| compound | space group | case | method | remark | result |
|---|---|---|---|---|---|
| Ti2MnSe6 | C2/m | V substituting for Ti, 1 in 6 | DFT (LDA) | doubtful: it includes the strain energy of another functional's geometry | energy of substitution 1.43 eV |
| Ta4C2SbAs | P-6m2, hexagonal | - | r2SCAN-L | doubtful: it includes the strain energy of another functional's geometry | ΔHf -0.46 eV/atom |
| TaWMo | I4mm | - | WC | doubtful: it includes the strain energy of another functional's geometry | ΔHf -0.14 eV/atom |
| Ta2Co | I4/mcm | Cr substituting for Co, 1 in 8 | r2SCAN+rVV10 | - | energy of substitution 1.71 eV |
| HgZnSn2Sb4 | I-4, tetragonal | substitutional In impurity at the Sn site (In(Sn)) (site 2 of 2), 1 in 8 | DFT-r2SCAN | - | energy of substitution -0.21 eV |
| CaPd4P2(001) slab | P42/mnm, tetragonal | 7.4 Å film | MACE-MPA-0 (machine-learned potential) | - | surface energy γ 1.06 J/m2 |
| La3BiO7 | Cmcm, orthorhombic | substitutional Ba impurity at the La site (Ba(La)) (7-fold site), 1 in 12 | DFT-PBEsol | doubtful | net spin magnetic moment per cell 0.488 μB; largest atomic spin magnetic moment 0.282 μB |
| Ta3WIr4 | Pmmm | Cu substituting for Ir (next to 4 Ir and 8 Ta), 1 in 16 | DFT-PBEsol | - | D(E) averaged from about 0.4 eV below to about 0.4 eV above EF 0.634 states/eV per atom |